Simulation summary

Mo(100) slab, initially bare, with F surface coverage of 20.2 atoms per square nanometre, surface area of 0.79 nm² per cell by r2SCAN+rVV10 (remark: a rebuilt layer, which a real surface needn't reach; from a provisional projection; r2SCAN+rVV10's magnetism here may be an artefact) → ICOHP_avg,before of retained Mo–Mo back bonds for surface Mo that ends up bonded to 1 added F -2.07 eV, final-state average ICOHP of the unbroken back bonds to Mo of surface Mo atoms having 1 added F neighbors -2.00 eV